Mn1 Se3 Th1 [Cmcm] was studied in HSE06 hybrid DFT, where its computed bandgap equals 1.38 eV.